DFT results

crystal  system  theory  remark  shortest bond length Si-N [Å]  longest bond length Si-N [Å]  bond length Si-Cl (to the adsorbate) [Å]
pristine (0001) facet of β-phase Si$_3$N$_4$  surface Si atom (bonded to 3 N, and to Cl of the adsorbate; 0.2 Å below the adsorbate-free surface's top heavy atom) beside reacted BCl3 (split into BCl2 (on N and Si) and Cl (on Si)), adsorbed at an areal density of 0.67/nm²  r2SCAN+rVV10  the surface is metastable, as it has a lower form; other products may be lower  1.72  1.76  2.03